Calculated properties

At the HSE06 on r2SCAN geometries level, a Zn atom (bonded to 5 O; 3.99 Å from the defect) at an O vacancy (charge 0; the missing O was bonded to 1 Ga and 3 Zn; nearest metals Zn at 1.4 Å, Ga at 1.7 Å, Zn at 1.9 Å, Zn at 2.4 Å and Zn at 3.4 Å) in a-GaZnO (Ga:Zn = 1:2) (remark: such values missed their lab check; a learned potential made the glass) shows a C_Q(⁶⁷Zn) of -15.5 MHz.